Simulation summary

KNaO (space group P4/nmm) by hybrid DFT (HSE06) -> energy of formation -1.1 eV per atom
CeNb3O9 (space group Pmmm) by DFT (r2SCAN) -> energy of formation -3.1 eV per atom
MnGaO3 (space group C2/m) by r2SCAN+U+rVV10 -> energy of formation -2.1 eV per atom
In2NbS2 (space group R3m) by DFT (r2SCAN) -> energy of formation -0.8 eV per atom
NaMn2CrO6 (space group C2/m) by r2SCAN+rVV10 -> energy of formation -2.2 eV per atom
vanadium diiodide (space group P-3m1) by PBE+D3 -> energy of formation -0.4 eV per atom [experiment: formation enthalpy -252 kJ/mol (CdI2 type)]
Ag2PdO2 (space group Immm) by DFT (r2SCAN) -> energy of formation -0.3 eV per atom
Sr2MnCrO6 (space group Cmc21) by r2SCAN+U -> energy of formation -2.6 eV per atom
strontium chromate (space group I41/a) by DFT (r2SCAN) -> energy of formation -2.5 eV per atom [experiment: SrCrO4 (monoclinic, P21/c): formation enthalpy -1435 kJ/mol, or -2.479 eV/atom]
lead metastannate (space group R3m) by r2SCANh -> energy of formation -1.6 eV per atom
Hf4Ta2O13 (space group P1) by hybrid DFT (HSE06) -> energy of formation -3.4 eV per atom
Ba2CaMoO6 (space group I4/m) by DFT (r2SCAN) -> energy of formation -3.0 eV per atom
perovskite strontium hafnium sulfide by r2SCAN+rVV10 -> energy of formation -2.1 eV per atom
BaReO3 (space group Pm-3m) by DFT (r2SCAN) -> energy of formation -2.3 eV per atom
Eu3BiN (space group Pm-3m) by DFT (r2SCAN) -> energy of formation -1.2 eV per atom
lutetium oxyhydride (space group F-43m) by DFT (r2SCAN) -> energy of formation -2.5 eV per atom
PdOsCl7 (space group P42/mmc) by DFT (r2SCAN) -> energy of formation -0.6 eV per atom
tetragonal strontium chromite by r2SCAN+U -> energy of formation -2.6 eV per atom
GdCdZn (space group P63/mmc) by DFT (r2SCAN) -> energy of formation -0.4 eV per atom
TlAuTe (space group P63/mmc), spin-restricted by DFT (r2SCAN) -> energy of formation -0.2 eV per atom
Th2Pt2Sn (space group Cmmm) by DFT (r2SCAN) -> energy of formation -1.2 eV per atom
BaAg2F8 (space group I422) by DFT (r2SCAN) -> energy of formation -2.0 eV per atom
TiNb2Ru3As3 (space group Amm2) by DFT (PBEsol) -> energy of formation -0.6 eV per atom
tetraphosphorus decasulfide (space group P-1) by r2SCAN+D4 -> energy of formation -0.2 eV per atom [experiment: formation enthalpy -186 kJ/mol for P2S5]
Ag2CdSeI2 (space group Cmc21) by HSE06+D3 -> energy of formation -0.4 eV per atom
CaYRh2O6 (space group Amm2) by DFT (r2SCAN) -> energy of formation -2.2 eV per atom
V6WOs (space group P4/mmm) by DFT (r2SCAN) -> energy of formation -0.2 eV per atom
Li2WTcO6 (space group R3) by r2SCAN+U -> energy of formation -2.2 eV per atom
Li2CaRu3P3 (space group P4/nmm) by DFT (PBEsol) -> energy of formation -0.8 eV per atom
Mn7O8 (space group Fm-3m) by DFT (r2SCAN) -> energy of formation -1.9 eV per atom
CsRb2K2Br5 (space group Immm) by r2SCAN+rVV10 -> energy of formation -2.0 eV per atom
NaTi2O2 (space group R-3m) by DFT (r2SCAN) -> energy of formation -2.2 eV per atom